Simulation summary

LiF(100) facet, reaction Li(CF3COO)* → Li vacancy + Li(CF3COO)(g) at a top Li atom (originally bonded to 5 F), 1.18 nm² cell by rev-vdW-DF2//r2SCAN+rVV10 (remark: not checked against measurements) → etch product desorption energy 2.88 eV
β-ZrF4(100) with one added ZrF4 unit, reaction Zr(CH3CN)2* + 4 F* → ZrF4(CH3CN)2(g) at the added Zr atom (originally bonded to 6 F), 1.54 nm² cell by rev-vdW-DF2//r2SCAN+rVV10 (remark: not checked against measurements) → etch product desorption energy 2.59 eV
ZnF₂(110) facet, reaction Zn(OH)* + F* → Zn vacancy + ZnF(OH)(g) at a top Zn atom (originally bonded to 5 F), 1.65 nm² cell by RPBE//r2SCAN+rVV10 (remark: not checked against measurements) → etch product desorption energy 2.02 eV
CuCl2(001), reaction Cu(tfac)2* → Cu vacancy + Cu(tfac)2(g) (tfac = trifluoroacetylacetonate) at a top Cu atom (originally bonded to 4 Cl), 1.67 nm² cell by RPBE//r2SCAN+rVV10 (remark: not checked against measurements; a lower magnetic state may exist; a state is an ion pair, not a neutral adsorbed molecule; its electronic state is in doubt) → etch product desorption energy -0.52 eV
LaCl₃(101̄0) facet, reaction La(SCH3)* + 2 Cl* → La vacancy + LaCl2(SCH3)(g) at a top La atom (originally bonded to 8 Cl), 1.96 nm² cell by RPBE//r2SCAN+rVV10 (remark: not checked against measurements) → etch product desorption energy 2.47 eV
GaF₃(011̄2) slab at its fivefold-coordinated site, reaction Ga(dmae)3* → Ga vacancy + Ga(dmae)3(g) (dmae = 2-dimethylaminoethoxide) at a top Ga atom (originally bonded to 5 F), 2.01 nm² cell by RPBE//r2SCAN+rVV10 (remark: not checked against measurements; a state may be metastable) → etch product desorption energy 1.66 eV
CuBr(110) facet, reaction Cu(acac)* → Cu vacancy + Cu(acac)(g) at a top Cu atom (originally bonded to 3 Br), 1.78 nm² cell by HSE06-D3(BJ)//r2SCAN+rVV10 (remark: not checked against measurements; the whole slab distorted, so it may not be the real surface) → etch product desorption energy 2.40 eV
bare monoclinic ZrO2(-111), reaction Zr(CH3COO)4* + 4 H* (on O) → Zr vacancy holding 4 H + Zr(CH3COO)4(g) at a top Zr atom (originally bonded to 6 O), 1.33 nm² cell by ωB97M-V//r2SCAN+rVV10 (remark: not checked against measurements; a state may be metastable) → etch product desorption energy 5.75 eV
fluorinated α-Al2O3(0001), with 10.2 F per nm², reaction Al(Me2amd)* + 2 F* → Al vacancy + AlF2(Me2amd)(g) (Me2amd = N,N'-dimethylacetamidinate) at a top Al atom (originally bonded to 3 F and 3 O), in a rebuilt form of the surface, 1.37 nm² cell by RPBE//r2SCAN+rVV10 (remark: not checked against measurements; the surface has many rebuilt forms, and lower ones may exist) → etch product desorption energy 3.15 eV
Y₂O₃(111) (bixbyite, Ia-3, fluorinated surface, 3.1 F/nm²), reaction Y(CO)* + 3 F* → Y vacancy + YF3(CO)(g) at a top Y atom (originally bonded to 3 O and 3 F), 1.94 nm² cell by ωB97M-V//r2SCAN+rVV10 (remark: not checked against measurements; a state may be metastable) → etch product desorption energy 8.71 eV
α-AlF3(01-12) at its sixfold site, reaction AlH3* → Al vacancy + AlH3(g) at a top Al atom (originally bonded to 6 F), 1.92 nm² cell by ωB97M-V//r2SCAN+rVV10 (remark: not checked against measurements) → etch product desorption energy 4.23 eV
fluorinated (1̄11) surface of monoclinic HfO₂ with 18.3 F atoms per nm², reaction Hf(en)* + 4 F* → Hf vacancy + HfF4(en)(g) (en = ethylenediamine) at a top Hf atom (originally bonded to 6 F; already out on the surface, 6.3 Å from its lattice site), in a rebuilt form of the surface, 1.31 nm² cell by r2SCAN+rVV10 (remark: not checked against measurements; includes a rearrangement of the surface; the surface has many rebuilt forms, and lower ones may exist; the surface is metastable, as it has a lower form) → etch product desorption energy 3.69 eV
InF₃(011̄2) facet, reaction In(dmae)2* + F* → In vacancy + InF(dmae)2(g) (dmae = 2-dimethylaminoethoxide) at a top In atom (originally bonded to 6 F), 1.17 nm² cell by rev-vdW-DF2//r2SCAN+rVV10 (remark: not checked against measurements) → etch product desorption energy 4.28 eV
fluorine-terminated rutile SnO₂(110) at 9.3 F nm⁻², reaction Sn(py)* + 4 F* → Sn vacancy + SnF4(py)(g) (py = pyridine) at a top Sn atom (originally bonded to 5 O and 1 F), 1.29 nm² cell by r2SCAN+rVV10 (remark: not checked against measurements; a state may be metastable; sensitive to the slab's thickness) → etch product desorption energy 4.17 eV
HfF₄(100) facet, reaction Hf(NH2)4* → Hf vacancy + Hf(NH2)4(g) at a top Hf atom (originally bonded to 6 F), 1.52 nm² cell by rev-vdW-DF2//r2SCAN+rVV10 (remark: not checked against measurements) → etch product desorption energy 3.94 eV
SnF₄(001) facet, reaction Sn(CH3CN)2* + 4 F* → Sn vacancy + SnF4(CH3CN)2(g) at a top Sn atom (originally bonded to 6 F), 1.65 nm² cell by ωB97M-V//r2SCAN+rVV10 (remark: not checked against measurements; a state may be metastable) → etch product desorption energy 4.61 eV
MnCl₂(101̄4) facet, reaction Mn(CNCH3)2* + 2 Cl* → Mn vacancy + MnCl2(CNCH3)2(g) at a top Mn atom (originally bonded to 5 Cl), 1.58 nm² cell by RPBE//r2SCAN+rVV10 (remark: not checked against measurements; a state may be metastable) → etch product desorption energy 0.17 eV
FeF₃(011̄2) slab at its fivefold-coordinated site, reaction FeCl3* → Fe vacancy + FeCl3(g) at a top Fe atom (originally bonded to 5 F), 1.33 nm² cell by HSE06-D3(BJ)//r2SCAN+rVV10 (remark: not checked against measurements; a state may be metastable) → etch product desorption energy 2.32 eV
SrF₂(111) facet, reaction Sr(OiPr)2* → Sr vacancy + Sr(OiPr)2(g) at a top Sr atom (originally bonded to 7 F), 1.29 nm² cell by rev-vdW-DF2//r2SCAN+rVV10 (remark: not checked against measurements) → etch product desorption energy 6.19 eV
LaF₃(0001) facet, reaction La(dmae)2* + F* → La vacancy + LaF(dmae)2(g) (dmae = 2-dimethylaminoethoxide) at a top La atom (originally bonded to 9 F), 1.33 nm² cell by HSE06-D3(BJ)//r2SCAN+rVV10 (remark: not checked against measurements; a state may be metastable; crowded by its periodic images) → etch product desorption energy 6.55 eV
fluorinated anatase TiO₂(101) surface bearing 10.3 F per nm², reaction Ti(NH3)* + 4 F* → Ti vacancy + TiF4(NH3)(g) at a top Ti atom (originally bonded to 4 O and 2 F), 1.16 nm² cell by HSE06-D3(BJ)//r2SCAN+rVV10 (remark: not checked against measurements) → etch product desorption energy 3.45 eV
MgF₂(110) facet, reaction Mg(THF)* + 2 F* → Mg vacancy + MgF2(THF)(g) at a top Mg atom (originally bonded to 5 F), 1.58 nm² cell by rev-vdW-DF2//r2SCAN+rVV10 (remark: not checked against measurements) → etch product desorption energy 5.48 eV
(111) surface of β-PbF₂, reaction Pb(py)2* + 2 F* → Pb vacancy + PbF2(py)2(g) (py = pyridine) at a top Pb atom (originally bonded to 7 F), 1.35 nm² cell by r2SCAN+rVV10 (remark: not checked against measurements; a state may be metastable; crowded by its periodic images; the vacancy's form may be peculiar to r2SCAN+rVV10) → etch product desorption energy 2.63 eV
hexagonal La₂O₃(0001) with no adsorbed species, reaction LaCl3(py)2* + 3 H* (on O) → La vacancy holding 3 H + LaCl3(py)2(g) (py = pyridine) at a top La atom (originally bonded to 6 O), 1.20 nm² cell by HSE06-D3(BJ)//r2SCAN+rVV10 (remark: not checked against measurements; a state may be metastable) → etch product desorption energy 4.08 eV
BaF₂(111) facet, reaction Ba(py)2* + 2 F* → Ba vacancy + BaF2(py)2(g) (py = pyridine) at a top Ba atom (originally bonded to 7 F), 1.48 nm² cell by RPBE//r2SCAN+rVV10 (remark: not checked against measurements; a state may be metastable) → etch product desorption energy 3.20 eV
α-PdCl2(110), reaction Pd(NMe3)* + 2 Cl* → Pd vacancy + PdCl2(NMe3)(g) at a top Pd atom (originally bonded to 4 Cl), 1.55 nm² cell by rev-vdW-DF2//r2SCAN+rVV10 (remark: not checked against measurements; a state may be metastable) → etch product desorption energy 3.37 eV
bare MgO(100), reaction MgCl2(DME)* + 2 H* (on O) → Mg vacancy holding 2 H + MgCl2(DME)(g) (DME = 1,2-dimethoxyethane) at a top Mg atom (originally bonded to 5 O), 1.41 nm² cell by ωB97M-V//r2SCAN+rVV10 (remark: not checked against measurements; a state may be metastable) → etch product desorption energy 2.83 eV
CrF₃(011̄2) slab at its fivefold-coordinated site, reaction Cr(hfac)2* + F* → Cr vacancy + CrF(hfac)2(g) at a top Cr atom (originally bonded to 5 F), 1.27 nm² cell by r2SCAN+rVV10 (remark: not checked against measurements; a state may be metastable; includes a rearrangement of the surface) → etch product desorption energy 5.91 eV
bare α-Fe2O3(01-12), reaction Fe(HCOO)3* + 3 H* (on O) → Fe vacancy holding 3 H + Fe(HCOO)3(g) at a top Fe atom (originally bonded to 5 O), 1.35 nm² cell by rev-vdW-DF2//r2SCAN+rVV10 (remark: not checked against measurements; a state may be metastable; the last uptake includes an O atom's return to its site) → etch product desorption energy 3.64 eV
AgCl(100) facet, reaction Ag(THF)* + Cl* → Ag vacancy + AgCl(THF)(g) at a top Ag atom (originally bonded to 4 Cl), 1.81 nm² cell by RPBE//r2SCAN+rVV10 (remark: not checked against measurements; the whole slab distorted, so it may not be the real surface) → etch product desorption energy 0.01 eV
CaF2(111), reaction Ca(TMEDA)* + 2 F* → Ca vacancy + CaF2(TMEDA)(g) (TMEDA = tetramethylethylenediamine) at a top Ca atom (originally bonded to 7 F), 1.52 nm² cell by HSE06-D3(BJ)//r2SCAN+rVV10 (remark: not checked against measurements) → etch product desorption energy 5.78 eV
ScF₃(100) (6-fold coordinated site), reaction ScI* + 2 F* → Sc vacancy + ScF2I(g) at a top Sc atom (originally bonded to 6 F), 1.62 nm² cell by ωB97M-V//r2SCAN+rVV10 (remark: not checked against measurements; includes a rearrangement of the surface; the vacancy's form may be peculiar to r2SCAN+rVV10) → etch product desorption energy 4.82 eV